r2SCAN meta-GGA predicts that L-SbOF [Pnma] has a mass per unit volume of 5.13 g/cm³, an energy above the convex hull of competing phases of -8 meV per atom and an E$_{coh}$ per atom of 4.00 eV atom⁻¹. r²SCAN+rVV10 gives Ag2 Ca2 Hg1 [#127] a mass per unit volume of 6.76 g/cm³, an energy above the convex hull of competing phases of 69 meV per atom, an E$_{coh}$ per atom of 2.63 eV atom⁻¹ and a density of states at the Fermi level of 0.53 per eV per atom. r2SCAN meta-GGA predicts that B4 Rh5 Sr2 [#69] has a mass per unit volume of 7.76 g/cm³, an energy above the convex hull of competing phases of 1 meV per atom, an E$_{coh}$ per atom of 5.69 eV atom⁻¹ and a density of states at the Fermi level of 0.41 per eV per atom. DFT (PBEsol) predicts that C1 Hf4 N1 [#109] has a mass per unit volume of 13.19 g/cm³, an energy above the convex hull of competing phases of 30 meV per atom and a density of states at the Fermi level of 0.48 per eV per atom.